Simulation summary

HSE06 gives Pb₃HgS₂Te₂ (No. 156) a ΔHf of -0.3 eV atom⁻¹.
In experiments on Mn3Ir (L12 (AuCu3 type), Pm-3m), the ordered moment is 2.6 μB (for Mn). PBEsol predicts that Mn₃Ir intermetallic (No. 223) (remark: not the ground state) has a single-crystal elastic constant C44 of 74.36 GPa, a maximum atom-resolved spin moment of 1.023 Bohr magnetons, a Voigt-Reuss-Hill Poisson ratio ν_VRH of 0.326, a polycrystalline longitudinal sound velocity of 5.717 km s⁻¹, a transverse acoustic velocity vT in polycrystalline form of 2.906 km s⁻¹ and a θD^el of 427.2 K.
HSE06+D3 gives Sr2TeI2 (P-3m1) (+2% biaxial strain in the (0001) plane, other dimensions held) a calculated band gap of 3.7 eV.
HSE06 gives Fr₂LuAgBr₆ (francium lutetium silver bromide) (No. 225) (+1.5% uniaxial deformation along [110], cell otherwise fixed) a calculated minimum direct band gap of 4.542 eV.